Computed values

InGaTe2, sheet, two layers, turned 180°, Te over a hollow by SCAN (remark: doubtful) -> E_vac − E_VBM 5.22 eV
Ga2SeS, sheet, two layers, parallel, Se over S by r2SCAN meta-GGA (remark: doubtful) -> E_vac − E_VBM 6.31 eV
CrPCl, nanosheet, bilayer, one layer rotated by 180°, P directly above P by rev-vdW-DF2 (remark: doubtful) -> E_vac − E_VBM 6.38 eV
MoTe2, sheet, two layers, parallel, Te over Te by DFT-LDA -> E_vac − E_VBM 5.08 eV
MoSeTe, sheet, two layers, parallel, Se over a hollow by PBE+D3(BJ) (remark: doubtful) -> E_vac − E_VBM 4.12 eV
PtSe2 (platinum selenide), nanosheet by DFT-LDA -> E_vac − E_VBM 5.90 eV
MoSTe, nanosheet, bilayer, parallel stacking, S over Te by PBE+D3(BJ) (remark: doubtful) -> E_vac − E_VBM 3.30 eV
GaSe, sheet, two layers, turned 180°, Se over Se by r2SCAN meta-GGA -> E_vac − E_VBM 5.87 eV
GaTe (gallium telluride), nanosheet, bilayer, 180° twist, Te above a hollow site by PBE0@PBE -> E_vac − E_VBM 5.40 eV
SnZnSe2 (tin zinc selenide), nanosheet, bilayer, parallel stacking, Se above a hollow site by PBE+D3(BJ) (remark: doubtful) -> E_vac − E_VBM 6.14 eV
WS2 (tungsten sulfide), nanosheet, two monolayers stacked with a 180° twist, sulfur above tungsten by HSE06 hybrid DFT -> E_vac − E_VBM 5.69 eV
CdBr2 (cadmium bromide), nanosheet, two monolayers in the same orientation, bromine above bromine by DFT-LDA -> E_vac − E_VBM 7.23 eV